Computed values

Y6CoCl10 in P-1
functional: r2SCAN+rVV10
hole mass (at 10° from [01−1]): 1.2 m_e
hole mass (at 7° from [1−1−1]): 2.1 m_e
hole mass (at 24° from [111]): 4.2 m_e

CaCrF4 in I4/mcm
functional: r2SCAN+U
site moments (Cr): 3.09 μB

TlTmCdCl6 in P-31c
functional: r2SCAN+rVV10
electron mass (in the ab plane): 0.60 m_e
electron mass (along c): 1.5 m_e

ordered Sr0.5Ca0.5Zn in Fm-3m
functional: r2SCAN
permittivity at 633 nm (ε1): -5.7
permittivity at 633 nm (ε2): 13

Ca2Pt2ZnSn3 in Cm
functional: r2SCAN
unscreened plasma energy of free electrons: 4.14 eV
least unscreened plasma energy over polarisations: 3.63 eV
lowest plasmon: 13.11 eV
plasmonic quality −ε1/ε2 at 633 nm: 0.00
sunlight absorbed by an opaque piece: 44 %
daylight through a 10 nm film: 27 %

LaNiPt2 in R-3m
functional: r2SCAN
nearest neighbours (Ni–Pt): 2.57 Å
nearest neighbours (La–Pt): 3.11 Å
nearest neighbours (La–Ni): 3.15 Å

CsHgPuS3 in Cmcm
functional: r2SCAN+rVV10
nearest neighbours (Hg–S): 2.47 Å
nearest neighbours (Pu–S): 2.83 Å
nearest neighbours (Cs–S): 3.48 Å

VSbF10 in P-1
functional: r2SCAN+rVV10
hole mass (along a): 2.2 m_e